{"formula": "amorphous Si2N2O surface bearing 1.7 NH2 groups, 3.4 OH groups and 3.4 NH groups per square nanometer", "case": "etch step (*NH)2(*O)Si(OH) + HF(g) → (*NH)2SiF(OH) + *OH (HF breaking the Si-O back bond), attack on the 1.66 Å bond of the Si with pre-reaction bonds to O (1.62, 1.66 Å) and N (1.70, 1.73 Å), in a cell of 1.18 nm²", "xc": "r2SCAN+rVV10", "remark": "one patch of a glass that a learned potential made; one site of one small amorphous model; the surface is metastable, as it has a lower form", "Si-F distance at the transition state (a bond that the reaction forms) [Å]": 2.04, "O-H distance at the transition state (a bond that the reaction forms) [Å]": 1.03, "fluorine–hydrogen separation in the transition state for the bond that breaks [Å]": 1.49, "silicon–oxygen separation in the transition state for the bond that breaks [Å]": 1.87, "lower bound on the magnitude of the TS imaginary frequency [cm^-1]": 307}